{"formula": "triclinic RbPuSiS4", "sg": "P-1", "xc": "r²SCAN+rVV10", "other spins edge below the valence band top [eV]": 1.08, "other spins edge above the conduction band bottom [eV]": 1.60}
{"formula": "orthorhombic PdU2S4", "sg": "Fdd2", "xc": "r²SCAN", "other spins edge below the valence band top [eV]": 0.11, "other spins edge above the conduction band bottom [eV]": 0.93}
{"formula": "triclinic C22H32CuF2N4O6", "sg": "P-1", "xc": "r²SCAN+rVV10", "other spins edge below the valence band top [eV]": 0.34, "other spins edge above the conduction band bottom [eV]": 1.01}
{"formula": "orthorhombic Fr2NpO3", "sg": "Cmc21", "xc": "r²SCAN+U", "other spins edge below the valence band top [eV]": 1.85, "other spins edge above the conduction band bottom [eV]": 0.06}
{"formula": "monoclinic TlCeCr2O8", "sg": "C2/m", "xc": "r²SCAN+U", "other spins edge below the valence band top [eV]": 2.48, "other spins edge above the conduction band bottom [eV]": 0.02}
{"formula": "Zn2CrWO6", "sg": "P21/c", "xc": "r²SCAN+U", "other spins edge below the valence band top [eV]": 1.91, "other spins edge above the conduction band bottom [eV]": 0.67}
{"formula": "monoclinic Ca2SnVO6", "sg": "P21/c", "xc": "r²SCAN+U", "other spins edge below the valence band top [eV]": 1.62, "other spins edge above the conduction band bottom [eV]": 0.69}
{"formula": "monoclinic CaCrP4O12", "sg": "C2/c", "xc": "r²SCAN+U", "other spins edge below the valence band top [eV]": 3.44, "other spins edge above the conduction band bottom [eV]": 1.04}